Calculated properties

When zinc substituting for aluminum near the interface of amorphous Al₂O₃ on amorphous InGa₃Zn₂O₈ (site in the amorphous Al₂O₃ film, 1.5 Å off interface 1, CN = 4 (O)) is calculated with r2SCAN meta-GGA (remark: one site in one model; shallow levels aren't counted), the thermodynamically stable charge state for all Fermi levels in the gap of amorphous InGa₃Zn₂O₈ is -1 e.